Simulation summary

Calculations on an ordered monolayer of the phosphonic acid C18H39O3P (R-PO(OH)2 → RPO3H* + H*, R = octadecyl, H* on a surface anion) on clean RuO2(110) surface (5.1 molecules per nm², 2 per cell) with rev-vdW-DF2 (remark: not checked against measurements; r2SCAN+rVV10's magnetism here may be an artefact) yield a bare-substrate work function of 5.68 eV.